Computed values

r2SCAN gives CaCTeO₅ (Pbca) (at 300 K) a median free path (heat carriers) of 21 nm, a median speed (heat carriers) of 2.6 km/s and a median lifetime (heat carriers) of 6.9 ps.